compound	symmetry	case	functional	remark	vacuum work function [eV]
LiInF3	-	(001) surface slab, about 13 Å thick (on the ordered crystal's own axes), with Ga for the outermost In	HISS+SOC	doubtful: this k-mesh is coarse for a metal	5.58
Sc2TeSe	P-6m2	(11-20) surface, 9.7 Å film	r2SCAN+SOC	-	3.30
Hf2MnIr(110) slab	P4/mmm, No. 123	11.2 Å film	LDA	-	4.07
MgSc5Zn4(101) slab	P4/mmm, No. 123	9.7 Å film	BEEF-vdW	-	3.75
PtCu2Al(010) slab	C2/m, No. 12	5.5 Å film	PBEsol	-	4.56
BaAg2Al	-	(11-20) surface slab, about 11 Å thick (on the ordered crystal's own axes), with Au for the outermost Ag	PBEsol	-	3.34
Mg4La2PtPd(010) slab	Amm2, No. 38	6.4 Å film	PBEsol	-	3.26
HfPtSe3Te	Cm, No. 8	ultrathin sheet, 1 layer	rVV10	doubtful	4.76